{"compound": "monolayer of MoS2, then modified (added H: 8.6 per nm²)", "system": "recoil ejection of H2S from the surface, kick along the outward normal to the group H2S as a whole, which has 1 S-Mo bond to the surface and whose S lies 0.66 Å below the highest atom, 1.40 nm² cell at 0 K", "method": "r2SCAN molecular dynamics", "remark": "not checked against measurements", "outward kinetic energy left to the H2S once it has escaped (estimated after a recoil of 0.1942 eV) [eV]": 0.25, "outward kinetic energy left to the H2S once it has escaped (estimated after a recoil of 0.3237 eV) [eV]": 0.30, "outward kinetic energy left to the H2S once it has escaped (estimated after a recoil of 0.5395 eV) [eV]": 0.43, "outward kinetic energy left to the H2S once it has escaped (estimated after a recoil of 0.8992 eV) [eV]": 0.69}